When BaSrSb₂As₂ in Pm, No. 6 is calculated with TM (remark: doubtful), the density of states N(E) averaged over approximately EF ± 0.2 eV is 0.289 states/eV per atom.
When TiTaGe in P4/nmm, No. 129 is calculated with r2SCAN, the density of states N(E) averaged over approximately EF ± 0.2 eV is 0.520 states/eV per atom.